Simulation summary

With PBEsol (partly with r2SCAN force constants) + T-matrix and Boltzmann transport, we obtain for Fe on C's site in 4H-SiC [P63mc] (4H polytype, quasi-cubic (k) C site, charge +1, 1 unpaired electron, Fe relaxed off the site, like an interstitial beside a vacancy, no free-carrier scattering, 1e20 defects/cm³, averaged over directions) (remark: the same calculation in r2SCAN missed its lab check on dopants that give free carriers; the defect's scattering is probably a little low; leaves out scattering by the defect's spin or reorientation; may not be converged in the phonon mesh; from a small supercell, whose images affect the defect strongly) a phonon thermal conductivity at 300 K with defect-induced force-constant changes but no mass difference of 141 W/m·K.
Calculations on S on O's site in beta-Ga2O3 [C2/m] (threefold (two octahedral Ga neighbors) O site, charge +2, S relaxed off the site, no free-carrier scattering, averaged over directions) with r2SCAN + T-matrix and Boltzmann transport (remark: this method missed its lab check on dopants that give free carriers; the defect's scattering is probably a little low) yield a lattice heat conductivity for 1 × 10¹⁷ defects per cubic centimetre at 300 K of 18.7 W/m·K, a lattice thermal conductivity κL (300 K, 1e18 defects/cm³) of 18.7 W/m·K, a lattice thermal conductivity at 300 K for a defect concentration of 1 × 10¹⁹ cm⁻³ of 18.1 W/m·K, a lattice thermal conductivity at 300 K for a defect concentration of 1 × 10²⁰ cm⁻³ of 14.7 W/m·K and a lattice thermal conductivity κL (300 K, 1e21 defects/cm³) of 7.86 W/m·K.